Simulation summary

pristine Cu(111), I atom (bonded to 3 Cu of the surface; one of 3 alike) of reacted GaI3 (split into GaI (on Cu) and 2 × I (on Cu)), adsorbed at a surface density of 1.14 × 10¹⁴ per cm² by PBEsol ΔSCF on r²SCAN+rVV10 geometries (remark: not checked against measurements; other products may be lower) => core-level I 3d5/2 binding-energy shift (relative to I bonded to Ga in gaseous GaI3, after adding the adsorbate-free surface's work function) -2.15 eV